DFT results

According to r²SCAN, the Ti-Mo-Ru compound Ti6MoRu (I4/mmm, #139) has a nearest neighbours (Ti–Mo) of 2.66 Å, a nearest neighbours (Ti–Ru) of 2.66 Å and a nearest neighbours (Ti–Ti) of 2.87 Å.
At the r2SCAN+rVV10 level, the barium tin antimonide BaSn3Sb4 (Pnma, #62) shows a nearest neighbours (Sn–Sb) of 2.81 Å, a nearest neighbours (Sb–Sb) of 2.93 Å and a nearest neighbours (Ba–Sb) of 3.49 Å.
According to r2SCAN+rVV10, the potassium lead tin chloride K2PbSnCl6 (R3, #146) has a nearest neighbours (Sn–Cl) of 2.69 Å, a nearest neighbours (Pb–Cl) of 2.77 Å and a nearest neighbours (K–Cl) of 3.07 Å.
At the r²SCAN level, the Sc-Co-Ag compound Sc4Co3Ag (P4/mmm, #123) shows a nearest neighbours (Sc–Co) of 2.68 Å and a nearest neighbours (Sc–Ag) of 3.00 Å.
At the r²SCAN level, MnAm6Si2S14 (P3) shows a nearest neighbours (Si–S) of 2.08 Å, a nearest neighbours (Mn–S) of 2.48 Å and a nearest neighbours (Am–S) of 2.77 Å.
At the r2SCAN+rVV10 level, MoTa4OSe9 (R3m, #160) shows a nearest neighbours (Ta–O) of 2.16 Å, a nearest neighbours (Mo–Se) of 2.54 Å and a nearest neighbours (Ta–Se) of 2.57 Å.
According to r²SCAN, La4RuPd (C2/c) has a nearest neighbours (La–Ru) of 2.64 Å and a nearest neighbours (La–Pd) of 2.95 Å.
According to r2SCAN+rVV10, the mercury niobium fluoride Hg2NbF6 (P-31m, #162) has a nearest neighbours (Nb–F) of 1.91 Å and a nearest neighbours (Hg–Hg) of 2.83 Å.